| formula | symmetry | case | functional | work function [eV] |
|---|---|---|---|---|
| IrGe2 | C2/m | (010) surface, ending in IrGe2 over IrGe2 | DFT-r2SCAN | 4.7 |
| Y4Ag3Au (100) | No. 123 | outermost layer a half-occupied layer of Y, subsurface Ag3Au | DFT-r2SCAN | 3.2 |
| Ca3Ag2Zn (100) | No. 123 | outermost layer Ag2Zn, subsurface 3 Ca | DFT-r2SCAN | 3.8 |
| UPd2Ga | Pnma | (110) surface, ending in PdGa over UPd | DFT-r2SCAN | 3.9 |
| Sc2Al (0001) | No. 194 | outermost layer Sc, subsurface ScAl | DFT-r2SCAN | 2.7 |
| Sr5Al9 (10-11) | No. 166 | outermost layer Sr, subsurface Al | DFT-r2SCAN | 2.9 |
| Pt2Al (100) | No. 62 | outermost layer Pt, subsurface Pt and Al | DFT-r2SCAN | 4.7 |
| ZrTaC2 (0001) | No. 166 | outermost layer a half-occupied layer of Zr, subsurface C | DFT-r2SCAN | 3.2 |